DFT results

Formula  Space group  Case  Method  Remark  Result
Cr_i in amorphous Si3N4  -  q = +1, ensemble mean over amorphous models, lowest-energy site in each  DFT-r2SCAN  a learned potential made the glass; the guest binds to a flaw of the glass in some cells  Bader charge of Cr 1.25 e; net spin moment 4 μB
RuTi  Pm-3m  Cr migration by the vacancy mechanism, on Ru's site, paired with a vacancy of Ru  DFT-r2SCAN  -  Bader charge of Cr (in the lowest state) -0.48 e; magnetic moment of Cr (in the lowest state) 0 μB; relaxation volume (in the lowest state) -5.2 Å³; shortest Cr-Ti distance (in the lowest state) 2.61 Å; shortest Cr-Ru distance (in the lowest state) 3.07 Å